First-principles data

r2SCAN gives hexagonal rubidium hexafluorogermanate (space group P6_3mc, hexagonal) a nearest neighbours (Ge–F) of 1.80 Å and a nearest neighbours (Rb–F) of 2.94 Å.
r²SCAN+rVV10 predicts that Rb3AuBr6 (space group Immm, orthorhombic) has a nearest neighbours (Au–Br) of 2.45 Å and a nearest neighbours (Rb–Br) of 3.33 Å.
r2SCAN predicts that Yb4YO(BO3)3 (space group Cm, monoclinic) has a nearest neighbours (B–O) of 1.37 Å, a nearest neighbours (Y–O) of 2.24 Å and a nearest neighbours (Yb–O) of 2.32 Å.
r2SCAN gives Sc2Fe5SiB2 (space group Pbam, orthorhombic) a nearest neighbours (Fe–B) of 2.12 Å, a nearest neighbours (Fe–Si) of 2.44 Å and a nearest neighbours (Sc–B) of 2.57 Å.
r2SCAN predicts that LiBa2TcH6 (space group P-3m1) has a nearest neighbours (Tc–H) of 1.82 Å, a nearest neighbours (Li–H) of 2.01 Å and a nearest neighbours (Ba–H) of 2.81 Å.
r2SCAN gives NdMgGa (space group P-62m, hexagonal) a nearest neighbours (Mg–Ga) of 2.88 Å and a nearest neighbours (Nd–Ga) of 3.15 Å.
r2SCAN predicts that Li2CuPdO4 (space group P2/m, monoclinic) has a nearest neighbours (Cu–O) of 1.95 Å, a nearest neighbours (Pd–O) of 2.01 Å and a nearest neighbours (Li–O) of 2.06 Å.
r²SCAN+rVV10 predicts that Tl6MgCl8 (space group Fm-3m, cubic) has a nearest neighbours (Mg–Cl) of 2.55 Å and a nearest neighbours (Tl–Cl) of 3.14 Å.